B1 strontium monoselenide, -1.6% strain applied along the [110] axis | GGA-PBEsol (remark: doubtful) | mean electron mass: 0.37 electron masses